Relaxed structures from a DFT study of the In vacancy at the In core of the 90° Shockley partial in InP (F-43m)

They can include metastable forms and reference structures, such as a clean host or a free molecule. Learned potentials proposed many of the starting structures, and made any amorphous part.

The defect in the dipole's cell (In287P288, charge -1), relaxed in r2SCAN:
575
Lattice="20.4103 -20.5032 0.021 22.9027 20.5032 -0.0398 0 0 16.707" pbc="T T T"
P 16.291 -14.112 0.028
In 18.706 -13.254 0.021
P 11.421 -10.703 0.037
P 18.675 -10.687 0.014
In 13.838 -9.813 0.009
In 21.089 -9.834 0.007
P 21.125 -7.27 0.003
In 30.661 -6.477 0.005
In 9.014 -6.329 0.023
P 8.998 -3.743 0.022
In 4.032 -2.976 0.014
In 11.438 -2.816 0.015
P 36.888 2.924 0.014
P 8.034 3.024 -0.007
In 17.222 3.837 -0.007
In 39.297 3.82 0.001
P 31.882 6.339 0.032
P 17.377 6.393 0.002
P 24.579 6.415 -0.016
In 34.319 7.206 0.021
In 12.667 7.308 -0.011
In 19.777 7.264 -0.01
In 27.012 7.259 -0.01
P 12.66 9.837 -0.009
P 19.825 9.823 -0.001
P 27.064 9.829 -0.007
In 15.053 10.68 0.026
In 22.226 10.692 -0.011
In 29.49 10.692 0.009
P 22.202 13.253 -0.01
P 29.495 13.272 -0.006
In 17.375 14.117 0.013
In 24.61 14.11 -0.015
P 24.518 16.671 -0.025
In 19.625 17.527 -0.005
P 37.659 -3.844 0.052
In 33.015 -3.052 0.144
In 37.236 0.341 0.067
In 31.884 3.75 0.083
P 15.004 13.218 0.072
P 33.669 -0.693 0.537
P 12.762 -3.799 2.019
P 29.948 -0.501 1.993
P 15.557 -0.393 1.978
P 22.857 -0.427 2.026
In 18.029 0.436 2.026
In 25.33 0.434 1.961
In 40.946 0.432 2.041
P 25.67 2.982 2.039
In 28.149 3.794 2.042
In 6.806 3.917 2.042
In 9.076 7.321 2.042
P 22.976 20.07 2.004
P 17.667 -17.517 2.112
In 20.074 -16.664 2.097
P 19.939 -14.104 2.1
P 27.107 -14.047 2.07
In 15.032 -13.296 2.117
In 22.342 -13.253 2.087
P 15.037 -10.705 2.102
P 22.291 -10.694 2.091
P 29.46 -10.647 2.078
In 31.871 -9.85 2.089
In 10.213 -9.803 2.123
In 17.459 -9.833 2.102
In 24.689 -9.832 2.081
P 17.501 -7.257 2.097
P 24.705 -7.276 2.081
P 31.862 -7.324 2.077
P 10.234 -7.211 2.114
In 12.677 -6.371 2.067
In 19.929 -6.407 2.089
In 27.103 -6.418 2.074
P 27.183 -3.866 2.063
P 5.298 -3.8 2.114
P 20.058 -3.841 2.08
In 22.49 -2.974 2.063
In 29.584 -3.036 2.057
In 7.723 -2.897 2.114
In 15.227 -2.948 2.071
In 36.503 -2.874 2.146
P 7.487 -0.331 2.087
In 4.967 0.443 2.067
P 4.458 2.972 2.073
P 18.415 2.975 2.066
P 11.343 3.135 2.119
In 35.59 3.633 2.132
In 20.831 3.85 2.059
In 13.753 3.923 2.119
P 35.521 6.265 2.095
P 20.971 6.408 2.074
P 28.23 6.371 2.066
P 13.822 6.461 2.093
In 30.675 7.206 2.124
In 16.224 7.275 2.092
In 23.381 7.278 2.07
P 16.243 9.82 2.105
P 23.435 9.84 2.077
P 30.701 9.796 2.096
In 18.632 10.691 2.085
In 25.85 10.7 2.077
P 18.591 13.242 2.086
P 25.841 13.266 2.075
In 20.982 14.105 2.076
In 28.26 14.134 2.079
P 20.871 16.656 2.064
In 23.26 17.517 2.054
In 34.233 -6.421 2.194
P 36.073 -0.392 2.179
P 33.05 2.833 2.205
P 34.162 -3.895 2.276
In 11.43 0.622 2.306
In 32.363 0.321 2.413
In 28.773 0.419 4.025
P 30.647 -4.048 4.123
In 26.059 -2.984 4.149
P 3.661 -0.435 4.099
P 26.365 -0.435 4.122
In 1.23 0.431 4.135
In 21.657 0.437 4.122
In 37.464 0.407 4.075
P 22.024 2.984 4.14
In 24.46 3.846 4.128
P 24.589 6.411 4.149
In 27.018 7.262 4.147
P 24.482 16.657 4.149
P 21.268 -17.525 4.192
In 23.661 -16.665 4.179
P 16.314 -14.092 4.201
P 23.53 -14.11 4.182
In 18.728 -13.243 4.19
In 25.915 -13.24 4.175
P 11.422 -10.714 4.203
P 18.686 -10.678 4.188
P 25.863 -10.691 4.175
In 13.839 -9.814 4.193
In 21.099 -9.829 4.181
In 28.254 -9.842 4.166
P 21.127 -7.267 4.177
P 28.248 -7.307 4.163
P 13.867 -7.229 4.185
In 30.664 -6.56 4.162
In 16.301 -6.374 4.185
In 23.535 -6.404 4.169
In 9.03 -6.289 4.204
P 37.728 -3.856 4.183
P 16.408 -3.798 4.187
P 23.648 -3.845 4.16
P 9.061 -3.678 4.204
In 3.983 -2.986 4.181
In 11.615 -3.018 4.168
In 18.869 -2.968 4.17
P 12.42 -0.562 4.242
P 19.188 -0.416 4.154
P 39.902 -0.426 4.196
In 14.757 0.447 4.24
P 29.335 2.936 4.161
P 14.917 2.998 4.172
P 36.941 2.957 4.216
P 7.876 3.121 4.172
In 39.342 3.847 4.169
In 17.308 3.861 4.176
In 10.217 4.059 4.206
P 31.879 6.306 4.228
P 17.399 6.412 4.178
P 10.25 6.572 4.159
In 34.316 7.193 4.171
In 12.663 7.329 4.176
In 19.796 7.273 4.166
P 19.827 9.827 4.169
P 27.071 9.835 4.159
P 12.655 9.861 4.169
In 15.059 10.672 4.193
In 22.226 10.691 4.166
In 29.497 10.704 4.174
P 15.037 13.206 4.225
P 22.191 13.247 4.165
P 29.51 13.289 4.166
In 17.409 14.106 4.18
In 24.594 14.1 4.159
In 19.688 17.527 4.167
In 8.458 0.62 4.303
In 31.869 3.707 4.287
In 32.95 -3.087 4.379
P 32.265 -0.604 5.01
In 10.861 0.635 5.802
P 30.193 -0.621 5.892
P 27.194 -3.877 6.24
In 29.602 -3.108 6.197
In 22.486 -2.97 6.248
P 36.272 -0.454 6.174
P 7.054 -0.441 6.195
P 22.803 -0.419 6.239
In 25.236 0.46 6.218
P 25.636 3 6.234
P 11.419 3.09 6.213
In 28.098 3.844 6.212
In 20.867 3.85 6.242
P 13.835 6.446 6.245
P 28.211 6.405 6.247
In 23.392 7.269 6.241
In 25.842 10.674 6.249
P 25.809 13.236 6.248
In 28.223 14.09 6.246
In 23.272 17.52 6.25
P 23.048 20.081 6.249
P 17.67 -17.51 6.31
In 20.078 -16.657 6.297
P 19.938 -14.098 6.286
P 27.091 -14.052 6.285
In 15.088 -13.242 6.291
In 22.343 -13.249 6.28
P 15.059 -10.67 6.285
P 22.293 -10.688 6.273
P 29.453 -10.625 6.268
In 10.214 -9.813 6.287
In 17.48 -9.815 6.277
In 24.692 -9.827 6.269
In 31.865 -9.832 6.278
P 24.711 -7.271 6.26
P 31.862 -7.299 6.274
P 10.231 -7.224 6.287
P 17.513 -7.246 6.271
In 34.257 -6.471 6.333
In 12.673 -6.368 6.301
In 19.938 -6.399 6.265
In 27.113 -6.429 6.256
P 5.22 -3.857 6.27
P 12.75 -3.788 6.328
P 20.061 -3.836 6.258
In 36.555 -3.002 6.269
In 7.627 -2.946 6.263
In 15.234 -2.932 6.31
In 4.682 0.423 6.257
In 18.091 0.435 6.318
In 41.031 0.453 6.274
P 4.389 2.976 6.269
P 18.463 2.979 6.26
In 35.693 3.826 6.292
In 6.742 3.904 6.276
In 13.811 3.9 6.267
P 20.984 6.41 6.251
P 35.57 6.392 6.272
In 30.659 7.227 6.285
In 9.053 7.345 6.255
In 16.23 7.282 6.268
P 16.245 9.827 6.279
P 23.428 9.828 6.252
P 30.695 9.807 6.266
In 18.64 10.681 6.26
P 18.605 13.228 6.26
In 20.993 14.1 6.262
P 20.885 16.652 6.259
P 34.216 -3.931 6.406
P 15.648 -0.392 6.446
P 33.254 2.922 6.393
In 33.924 0.431 6.7
P 10.475 -0.51 8.018
In 29.07 0.436 8.104
P 26.556 -0.416 8.217
P 28.308 -7.242 8.349
In 23.541 -6.394 8.346
P 23.668 -3.831 8.332
P 30.797 -3.847 8.324
In 11.272 -2.953 8.291
In 26.079 -2.95 8.313
P 39.833 -0.438 8.346
In 8.127 0.386 8.332
In 37.411 0.387 8.257
P 7.944 2.964 8.308
P 22.018 2.988 8.347
P 29.369 2.975 8.275
P 14.983 3.093 8.348
In 10.274 3.946 8.307
In 17.352 3.91 8.349
In 24.447 3.86 8.328
P 24.574 6.415 8.34
P 10.252 6.483 8.312
P 17.43 6.452 8.35
In 12.653 7.294 8.325
In 19.821 7.297 8.343
In 27.002 7.25 8.342
P 12.655 9.827 8.327
P 27.043 9.813 8.345
In 22.237 10.695 8.346
P 29.439 13.218 8.339
In 24.601 14.097 8.344
P 24.488 16.653 8.342
In 19.675 17.505 8.35
P 21.276 -17.525 8.397
In 23.665 -16.658 8.396
P 16.301 -14.101 8.388
P 23.541 -14.099 8.376
In 18.719 -13.248 8.377
In 25.924 -13.212 8.38
P 11.418 -10.697 8.385
P 18.683 -10.681 8.368
P 25.889 -10.659 8.362
In 13.841 -9.822 8.382
In 21.096 -9.826 8.361
In 28.283 -9.792 8.363
P 21.13 -7.261 8.354
P 13.884 -7.245 8.38
In 8.949 -6.412 8.372
In 16.317 -6.395 8.372
In 30.715 -6.407 8.353
P 8.858 -3.857 8.357
P 37.719 -3.9 8.364
P 16.44 -3.832 8.381
In 3.991 -2.995 8.373
In 18.884 -2.985 8.361
P 3.682 -0.441 8.436
P 19.233 -0.439 8.409
In 1.254 0.431 8.418
In 21.656 0.443 8.35
P 36.918 2.931 8.382
In 31.876 3.752 8.413
In 39.334 3.838 8.364
P 31.878 6.338 8.375
In 34.31 7.22 8.356
P 19.837 9.846 8.353
In 15.051 10.665 8.368
In 29.467 10.654 8.355
P 15.02 13.208 8.409
P 22.197 13.249 8.353
In 17.411 14.061 8.351
In 14.434 0.593 8.528
In 33.215 -3.067 8.575
P 33.965 -0.601 9.188
In 11.915 0.611 9.744
P 35.996 -0.607 10.16
P 29.973 -0.487 10.269
In 25.323 0.446 10.32
P 27.123 -14.106 10.447
P 22.294 -10.687 10.449
P 29.457 -10.676 10.438
In 31.863 -9.874 10.431
In 24.692 -9.821 10.448
P 24.716 -7.264 10.433
P 31.85 -7.345 10.425
In 19.934 -6.413 10.447
In 27.115 -6.407 10.429
In 12.655 -6.285 10.426
P 27.206 -3.851 10.4
P 20.068 -3.85 10.448
P 12.699 -3.688 10.361
In 22.491 -2.972 10.42
In 29.611 -3.032 10.396
In 15.213 -2.908 10.439
P 22.87 -0.426 10.409
P 25.665 2.991 10.403
P 11.419 3.079 10.364
In 35.556 3.689 10.449
In 6.855 3.842 10.424
In 28.139 3.808 10.397
In 20.837 3.85 10.44
In 13.765 3.989 10.38
P 35.509 6.295 10.439
P 20.973 6.409 10.438
P 28.224 6.378 10.422
P 13.837 6.515 10.425
In 9.086 7.285 10.419
In 16.242 7.294 10.435
In 23.381 7.272 10.434
P 23.426 9.831 10.439
P 30.699 9.8 10.444
In 18.642 10.693 10.447
In 25.84 10.68 10.437
P 25.816 13.242 10.437
In 20.988 14.101 10.445
In 28.233 14.094 10.434
P 20.871 16.656 10.448
In 23.263 17.514 10.435
P 17.674 -17.515 10.487
In 20.081 -16.658 10.485
P 19.937 -14.101 10.467
In 15.033 -13.292 10.474
In 22.34 -13.247 10.462
P 15.037 -10.707 10.471
In 10.215 -9.801 10.473
In 17.462 -9.842 10.459
P 17.51 -7.271 10.46
P 10.234 -7.215 10.454
In 34.238 -6.526 10.55
P 5.238 -3.847 10.465
In 36.529 -3.116 10.47
In 7.653 -2.97 10.473
In 4.891 0.429 10.524
In 18.049 0.43 10.509
In 40.929 0.438 10.465
P 4.472 2.968 10.45
P 18.431 2.975 10.453
In 30.666 7.217 10.466
P 16.252 9.834 10.452
P 18.596 13.243 10.458
P 22.956 20.068 10.452
P 7.354 -0.417 10.596
P 15.614 -0.385 10.593
P 33.021 2.876 10.561
P 34.176 -3.997 10.701
In 32.303 0.399 10.864
P 11.516 -0.219 12.184
In 28.783 0.417 12.335
In 11.47 -2.782 12.448
P 23.541 -14.118 12.547
In 25.934 -13.264 12.537
P 18.677 -10.697 12.544
P 25.865 -10.711 12.53
In 28.257 -9.865 12.527
In 13.827 -9.785 12.544
In 21.089 -9.841 12.536
P 21.128 -7.28 12.53
P 28.24 -7.328 12.516
P 13.852 -7.193 12.526
In 30.657 -6.59 12.519
In 16.301 -6.382 12.539
In 23.533 -6.408 12.519
In 9.02 -6.328 12.544
P 30.623 -4.075 12.466
P 16.401 -3.818 12.535
P 23.652 -3.85 12.505
P 9.023 -3.743 12.526
In 18.86 -2.982 12.53
In 26.058 -2.982 12.484
P 26.382 -0.434 12.457
P 39.617 -0.432 12.468
In 21.686 0.433 12.52
In 37.108 0.404 12.471
In 8.88 0.537 12.503
P 29.328 2.937 12.506
P 8.073 2.994 12.489
P 14.793 3.043 12.509
P 22.019 2.981 12.522
P 36.87 2.959 12.525
In 17.217 3.837 12.515
In 24.456 3.844 12.5
In 39.31 3.818 12.519
P 17.377 6.397 12.528
P 24.585 6.406 12.515
P 10.293 6.471 12.495
In 34.309 7.209 12.532
In 12.663 7.335 12.519
In 19.775 7.264 12.523
In 27.016 7.254 12.513
P 19.819 9.822 12.536
P 27.066 9.825 12.519
P 12.651 9.862 12.516
In 22.221 10.686 12.528
In 29.491 10.691 12.53
P 22.19 13.245 12.535
P 29.499 13.27 12.516
In 24.596 14.096 12.526
P 24.49 16.655 12.525
In 19.646 17.53 12.525
P 21.3 -17.527 12.567
In 23.699 -16.673 12.558
P 16.287 -14.12 12.557
In 18.705 -13.261 12.551
P 11.418 -10.701 12.559
P 37.694 -3.865 12.596
In 3.999 -3 12.56
P 3.702 -0.446 12.591
P 19.234 -0.438 12.581
In 1.253 0.427 12.571
In 14.153 0.545 12.555
In 31.835 3.769 12.641
In 10.429 3.93 12.584
P 31.865 6.349 12.578
In 15.065 10.639 12.553
P 15.038 13.168 12.595
In 17.398 14.087 12.553
In 32.92 -3.13 12.767
P 32.185 -0.643 13.283
P 30.14 -0.661 14.211
In 29.549 -3.153 14.539
P 17.643 -17.521 14.649
In 20.061 -16.675 14.643
P 19.922 -14.114 14.639
P 27.144 -14.11 14.614
In 22.327 -13.263 14.629
In 15.071 -13.247 14.646
P 15.051 -10.672 14.625
P 22.28 -10.703 14.626
P 29.459 -10.677 14.616
In 31.861 -9.861 14.635
In 17.473 -9.826 14.63
In 24.678 -9.841 14.612
P 17.514 -7.261 14.619
P 24.693 -7.287 14.609
P 31.839 -7.333 14.633
P 10.233 -7.211 14.639
In 19.939 -6.414 14.617
In 27.094 -6.45 14.604
In 12.646 -6.282 14.615
P 20.07 -3.856 14.606
P 27.146 -3.899 14.58
P 5.297 -3.819 14.635
P 12.667 -3.686 14.592
In 15.16 -2.951 14.614
In 22.495 -2.983 14.6
In 7.731 -2.948 14.618
P 36.071 -0.451 14.598
P 7.545 -0.381 14.552
P 15.39 -0.387 14.617
P 22.858 -0.437 14.604
In 5.012 0.432 14.604
In 17.924 0.435 14.607
In 25.287 0.449 14.582
In 40.846 0.424 14.579
P 11.418 2.771 14.585
P 4.511 2.963 14.607
P 18.374 2.967 14.608
P 25.649 2.993 14.593
In 6.892 3.835 14.581
In 20.806 3.836 14.6
In 28.109 3.831 14.58
In 13.618 3.945 14.585
P 20.96 6.397 14.608
P 28.219 6.396 14.607
P 35.558 6.381 14.622
P 13.823 6.477 14.604
In 9.108 7.286 14.588
In 16.222 7.273 14.621
In 23.376 7.264 14.601
P 16.244 9.819 14.648
P 23.432 9.827 14.61
P 30.698 9.82 14.627
In 18.631 10.691 14.624
In 25.85 10.684 14.609
P 18.589 13.243 14.642
P 25.839 13.252 14.607
In 20.978 14.114 14.618
In 28.26 14.115 14.606
P 20.859 16.67 14.616
In 23.253 17.525 14.606
P 22.916 20.075 14.58
In 10.219 -9.803 14.653
In 34.233 -6.51 14.691
In 36.462 -2.985 14.67
P 33.195 2.962 14.714
In 35.641 3.809 14.654
In 30.659 7.24 14.658
P 34.158 -3.99 14.775
In 33.64 0.449 15.051
In 29.127 0.402 16.492
P 26.593 -0.434 16.582
In 8.673 0.536 16.646
P 29.385 2.953 16.635
In 10.397 3.937 16.555
P 21.299 -17.529 16.718
In 23.697 -16.677 16.703
P 23.544 -14.118 16.707
In 25.927 -13.235 16.679
P 25.873 -10.685 16.696
In 28.266 -9.832 16.695
P 28.26 -7.292 16.696
P 13.874 -7.232 16.68
In 16.31 -6.391 16.705
In 23.536 -6.405 16.7
P 30.66 -3.946 16.671
P 16.418 -3.825 16.683
P 23.666 -3.843 16.688
In 18.871 -2.993 16.688
In 26.078 -2.962 16.674
P 3.768 -0.418 16.678
P 19.191 -0.443 16.655
P 39.722 -0.432 16.687
P 11.389 -0.231 16.664
In 1.283 0.426 16.677
In 21.638 0.434 16.662
In 14.185 0.558 16.665
P 22.006 2.98 16.679
P 14.785 3.051 16.684
In 24.444 3.855 16.676
P 10.284 6.474 16.688
